First-principles data

monoclinic TaNbSe$_{5}$ in Pm
functional: PBEsol
mean distance from the Se site to its first shell of neighbours: 2.526 Å